| compound | case | method | remark | log10 of the net rate per site in s⁻¹, ignoring competing reactions (150 °C) | log10 of the net rate per site in s⁻¹, ignoring competing reactions (250 °C) | log10 of the net rate per site in s⁻¹, ignoring competing reactions (350 °C) |
|---|---|---|---|---|---|---|
| amorphous SiO2 film surface with an areal OH density of 4.1/nm² | reaction O-H* + HfCp(NMe2)3 → O-Hf(C5H5)(NMe2)2* + HNMe2 (HfCp(NMe2)3 = (cyclopentadienyl)tris(dimethylamido)hafnium) at a full inhibitor layer of butanoic acid (bound by nPrCOOH + OH* → C4H7O2* + H2O; 3.4 per nm²), less one molecule per cell,, surface cell area 1.45 nm², p = 10 Pa | transition-state theory on optB88-vdW//r2SCAN+rVV10 | not checked against measurements; from a constrained structure, not a true saddle; one patch of a glass that a learned potential made; the separated products may be too high; the slab has a lower form; with estimated vibrations | 4.1 | 4.1 | 4.0 |